| Crystal | Symmetry | Case | Functional | Remark | Result |
|---|---|---|---|---|---|
| AgSe | Pnma, No. 62 | on the lattice of AgTe | PBE | - | hole effective mass mh* harmonically averaged over directions 0.880 m0 |
| Ba2SrCaTi4O12 | I4/mmm, No. 139 | - | LDA | - | atomic volume 11.7 Å^3/atom |
| ScGeBi3Se7 | P3m1 | +5.4% shear strain between [0001] and [11-20] | r²SCAN+rVV10 | - | ΔE vs. the undeformed cell 3.735 meV/atom; τ 0.741 GPa |
| ZrTi3O8 | P-4m2 | -2.4% biaxial strain in the (001) plane | rigid-ion Morse (force field) | - | atomic volume 12.0 Å^3/atom |
| TaWSe4 | - | 2D slab, +1.5% biaxial strain in its plane | r2SCAN | - | E_vac − EF 5.47 eV |
| YAgOSe | R3m | at 8 GPa | PBEsol | - | atomic volume 16.6 Å^3/atom |
| ordered Hf0.5Zr0.5Cl4 | P2, No. 3 | +0.5% biaxial strain in the (001) plane | PBE+D3(BJ) | - | ΔE vs. the undeformed cell 0.003 meV/atom; average in-plane normal stress (+ tensile, − compressive) 0.165 GPa |
| tungsten(VI) oxide | P-421m, No. 113 | +2% biaxial strain in the (001) plane | PBE | doubtful | hole effective mass mh* harmonically averaged over directions 1.785 m0 |
| Y2ZrO5 | C2/c, No. 15 | +1.5% biaxial strain in the (001) plane | PBEsol | - | maximum distance from Zr to its first-shell neighbors 2.155 Å; strain component in the direction normal to (001) -1.597 % |
| ZrSnSe4 | - | 2D slab, -1.6% biaxial strain in its plane | PET-MAD-S 1.6 (machine-learned potential) | - | ΔE vs. the undeformed cell 5.288 meV/atom; average in-plane stress (tensile positive) -1.275 N/m |
| AgBiCr2O8 | I-4, No. 82 | +3.6% shear strain between [100] and [001] | PBEsol | - | computed direct band gap 1.311 eV |
| Mo4S3Se4Te | Cm | +0.8% uniaxial strain along [010] | r²SCAN+D3(BJ) | - | hole effective mass mh* harmonically averaged over directions 0.965 m0; ΔE vs. the undeformed cell 0.649 meV/atom; uniaxial stress (tension positive) 1.395 GPa |